Calculated properties

formula  space group  system  method  remark  result
CuHS  #164  -  r2SCAN+D4  -  cell volume per atom 13.7 Å³ per atom
intermetallic Mo5Re3  #134  -  r2SCAN  -  D_calc 13.97 g cm⁻³; energy relative to competing phases 24 meV/atom; cohesive energy per atom 6.34 eV atom⁻¹; Fermi-level density of states 0.87 per eV per atom
barium zinc chloride (BaZn2Cl6)  #3  -  r2SCAN+rVV10  -  total (electronic + ionic) dielectric constant 6.2
rubidium indium bromide (RbInBr3)  #148  -  r2SCAN+rVV10  -  Fröhlich αe 3.11; Fröhlich polaron binding energy for electrons 47.8 meV; Fröhlich polaron coupling constant αh of valence-band holes 6.79; mean longitudinal optical phonon energy ħω_LO 15 meV; ε_static (polaron model input) 12.6
double perovskite HfMgLa2O6  -  -  r2SCAN  -  D_calc 7.28 g cm⁻³; energy relative to competing phases -3 meV/atom; cohesive energy per atom 6.93 eV atom⁻¹
PtSiS  #29  -  r2SCAN  -  ΔEf -0.83 eV atom⁻¹
titanium tantalum boride (Ti2TaB4)  #25  -  r2SCAN  -  ΔEf -0.98 eV atom⁻¹
Ga2CaSiO6  #14  -  r2SCAN  -  cell volume per atom 11.2 Å³ per atom
cesium magnesium hydride (CsMgH3)  #221  -  r2SCAN  -  cell volume per atom 15.2 Å³ per atom
cesium zinc antimonide (CsZnSb2)  #14  -  HSE06  -  computed lowest direct bandgap 1.02 eV
BiGeAsO6  P312  -  a calculation of effective masses (r2SCAN on HSE06's structure, without spin-orbit coupling)  -  r2SCAN-calculated average mh* 0.61 m_e; conduction-band density of states effective mass 0.44 m_e; smallest principal value of the conduction-band effective mass tensor 0.39 m_e; largest principal value of the conduction-band effective mass tensor 0.62 m_e; interband spacing to the next-higher band at the electron band edge 1.27 eV; hole DOS mass 0.97 m_e
rubidium zinc phosphide (RbZnP)  #129  -  DD-r2SCANH with spin-orbit coupling  -  minimum direct energy gap less the fundamental gap with the dielectric-dependent hybrid DD-r²SCANH 0.05 eV
intermetallic HfAu  #129  -  PBEsol  -  resistivity of a square wire of width 8 nm at room temperature 27.7 μΩ·cm
potassium tantalum vanadium oxide (K3Ta3V2O14)  #157  -  DD-r2SCANH with spin-orbit coupling  -  computed band-gap energy 4.73 eV
intermetallic Ca3AgHg2Pb3  #187  -  r2SCAN  -  ΔEf -0.49 eV atom⁻¹
K2PdSe2  Immm  -  r2SCAN  -  computed Kane energy EP of the lowest direct interband transition 0.01 eV
lithium magnesium platinum antimonide (LiMgPtSb)  #216  -  r2SCAN  -  ΔEf -0.66 eV atom⁻¹
Ge23Si4  #227  -  r2SCAN+rVV10  -  frequency of the softest optical mode at the Brillouin-zone center 61 1/cm; frequency of the highest optical mode at the Γ point (LO–TO splitting included) 401 1/cm
BeNb2BP  #187  temperature: 300, doping: 20  r2SCAN  -  Fermi surface complexity factor at room temperature for an electron concentration of 10²⁰ cm⁻³ 6.9; p-type Nv*K* at room temperature and a carrier density of 10²⁰ cm⁻³ 4.8; dual-sign Seebeck coefficient at room temperature 10 uV/K
zinc gallium aluminum antimonide (ZnGaAl2Sb4)  #121  -  r2SCAN  -  net spin moment 0.00 μ_B/atom
RbNbO3  R3m  -  G0W0 with the Bethe-Salpeter equation (from r2SCAN)  estimated for the indirect exciton, with the direct one at 4.44 eV  computed optical gap E_opt from G_0W_0 plus the Bethe-Salpeter equation 3.60 eV
lithium technetium nitride (LiTcN2)  #194  temperature: 300  Boltzmann equation in r2SCAN  -  directionally averaged lattice thermal conductivity κL at room temperature from the r2SCAN phonon BTE 43.45 W/(m K)
potassium magnesium indium chloride (KMg2InCl6)  #11  -  HSE06+D3  -  computed band-gap energy 4.42 eV
ZrSCl  #63  -  r2SCAN+rVV10, from the optical spectrum  -  Drude plasma energy ħω_p 4.01 eV
W2O5Cl2  #42  -  HSE06  -  computed lowest direct bandgap 3.38 eV
intermetallic BaIn8  #123  -  r2SCAN  -  spectral width of the hyperbolic region 0.00 eV; chroma 2; L* colour parameter 90; color coordinate a* 1; CIE 1976 colour parameter b* 0.00; minimum plasma frequency over polarization directions 3.99 eV
SnPb2I2Cl4  #166  -  r2SCAN+rVV10  -  D_calc 5.21 g cm⁻³; energy relative to competing phases 62 meV/atom; cohesive energy per atom 3.07 eV atom⁻¹
calcium beryllium nitride (CaBe2N2)  #140  -  r2SCAN  -  ΔEf -1.27 eV atom⁻¹
indium telluride (In2Te)  #164  -  r2SCAN+rVV10  -  net spin moment 0.00 μ_B/atom
magnesium oxide (Mg3O)  #194  -  PBE  -  ΔEf -1.14 eV atom⁻¹
potassium chromium hafnium sulfide (KCrHfS4)  #10  -  HSE06  -  computed lowest direct bandgap 2.22 eV
lead bismuth mercury selenide (Pb2Bi2HgSe5)  #166  -  r2SCAN  -  ε∞ 15.23; frequency of the softest optical mode at the Brillouin-zone center 17 1/cm; frequency of the highest optical mode at the Γ point (LO–TO splitting included) 168 1/cm; average Born effective charge of Pb 4.33 e; highest principal index of refraction 4.04